Sr₂PbGe₂ (space group Cmmm), geometry optimized at the r²SCAN level, axis convention a < c < b by PBEsol → Sharvin conductance per unit area through the (111) plane 0.372 ×10¹⁵ S/m²
AlB2-type LuB₂, crystal structure from r2SCAN by HSE06 → Sharvin conductance per unit area through the (0001) plane 0.596 ×10¹⁵ S/m², Sharvin conductance per unit area through the (10-10) plane 0.651 ×10¹⁵ S/m², Sharvin conductance per unit area through the (11-20) plane 0.647 ×10¹⁵ S/m², Sharvin conductance per unit area through the (10-11) plane 0.639 ×10¹⁵ S/m²
gamma′-Cu₃Al, geometry optimized at the r²SCAN level, axis convention a < c < b by PBEsol → Sharvin conductance per unit area through the (111) plane 0.995 ×10¹⁵ S/m²
C15 ScNi₂, crystal structure from r2SCAN by LAK → Sharvin conductance per unit area through the (001) plane 0.568 ×10¹⁵ S/m², Sharvin conductance per unit area through the (110) plane 0.586 ×10¹⁵ S/m², Sharvin conductance per unit area through the (111) plane 0.600 ×10¹⁵ S/m²
LuGa₃ (space group Pm-3m), crystal structure from r2SCAN by r2SCAN+SOC → Sharvin conductance per unit area through the (001) plane 0.818 ×10¹⁵ S/m², Sharvin conductance per unit area through the (110) plane 0.818 ×10¹⁵ S/m², Sharvin conductance per unit area through the (111) plane 0.803 ×10¹⁵ S/m²
LaPdSb₂ (space group P4/nmm), crystal structure from r2SCAN by LAK (remark: without dispersion, so weakly bound layers or chains may lie too far apart) → Sharvin conductance per unit area through the (001) plane 0.197 ×10¹⁵ S/m², Sharvin conductance per unit area through the (100) plane 0.494 ×10¹⁵ S/m², Sharvin conductance per unit area through the (110) plane 0.477 ×10¹⁵ S/m², Sharvin conductance per unit area through the (101) plane 0.459 ×10¹⁵ S/m², Sharvin conductance per unit area through the (111) plane 0.458 ×10¹⁵ S/m²
Pd₂Ga (space group Pnma), structure optimized with r2SCAN, axes chosen so that c > a > b by HSE06 → Sharvin conductance per unit area through the (111) plane 0.591 ×10¹⁵ S/m²
Li2AgGe (space group R-3m), r2SCAN structure by r2SCAN+SOC → Sharvin conductance per unit area through the (0001) plane 0.174 ×10¹⁵ S/m², Sharvin conductance per unit area through the (10-10) plane 0.396 ×10¹⁵ S/m², Sharvin conductance per unit area through the (11-20) plane 0.387 ×10¹⁵ S/m², Sharvin conductance per unit area through the (10-11) plane 0.395 ×10¹⁵ S/m²
YPtSi (space group Pnma), structure optimized with r2SCAN, axes chosen so that c > a > b by HSE06 → Sharvin conductance per unit area through the (111) plane 0.506 ×10¹⁵ S/m²
CaCu4In (space group F-43m), r2SCAN structure by HSE06 → Sharvin conductance per unit area through the (001) plane 0.627 ×10¹⁵ S/m², Sharvin conductance per unit area through the (110) plane 0.678 ×10¹⁵ S/m², Sharvin conductance per unit area through the (111) plane 0.672 ×10¹⁵ S/m²
Al₃Ir (space group P6₃/mmc), crystal structure from r2SCAN by r2SCAN → Sharvin conductance per unit area through the (0001) plane 0.338 ×10¹⁵ S/m², Sharvin conductance per unit area through the (10-10) plane 0.235 ×10¹⁵ S/m², Sharvin conductance per unit area through the (11-20) plane 0.237 ×10¹⁵ S/m², Sharvin conductance per unit area through the (10-11) plane 0.257 ×10¹⁵ S/m²
Ni3B (space group Pnma), r2SCAN structure, axes c < a < b by HSE06 → Sharvin conductance per unit area through the (111) plane 0.710 ×10¹⁵ S/m²